Calculated properties

Crystal & Space group & Theory & Result \\
\hline
trigonal FNa$_2$O$_2$Rh & #164 & DFT-PBEsol & electron effective mass m* 1.36 m_e \\
Pd5Pb & R32 & MACE-MPA-0 (machine-learned potential) & formation energy from the elements -0.17 eV/atom \\
tetragonal tetrapalladium sulfide & #114 & PET-OMat-S (machine-learned potential) & volume per atom 15.2 Å³/atom \\
orthorhombic diphosphorus trisulfide & #31 & rVV10 & calculated band gap E$_g$ 2.14 eV \\